Crystal; Symmetry; Functional; Remark; top zone-centre optical mode [cm^-1]
As2SeTe2; R-3m; PBE+D3(BJ); without LO-TO splitting; 219
In3Au; Fm-3m; PET-OMat-S (machine-learned potential); without LO-TO splitting; 76